Computed values

We ran PBEsol on the band of the Si-O stretch of OH bonded to Si (mixed with the bend of OH bonded to Si; the lower in wavenumber of 2 such; 2 modes per cell) at the reacting site after the step O-H* + SiMe3(OEt) → O-SiMe2(OEt)* + CH4 on α-cristobalite SiO₂(101) slab bearing 4.9 single silanols (≡Si-OH) per square nanometer of surface (simulation cell of 1.6 nm²) (remark: the product may have lower forms) and found that its mean bond length ⟨r⟩ of the stretching bonds is 1.631 Å.